{"compound": "cubic BaTiO3", "space_group": "Pm-3m", "system": "-0.8% equibiaxial strain in (001)", "method": "rigid-ion Morse (force field)", "energy relative to the unstrained cell [meV/atom]": 1.094, "mean in-plane stress, positive in tension [GPa]": -1.728}
{"compound": "La2GeBr2", "space_group": "P-3m1", "system": "+2.25% [1-100]/[11-20] shear strain", "method": "r2SCAN+D3(BJ)", "energy relative to the unstrained cell [meV/atom]": 1.220, "shear stress [GPa]": 0.530}